Calculated properties

compound; space group; functional; remark; ΔH_mix relative to Ca6S5 (C2/m) and Ca6Se5 (C2/m) [meV/atom]
Ca6Se3S2; #12; DFT (LDA); doubtful: it includes the strain energy of another functional's geometry; 6.196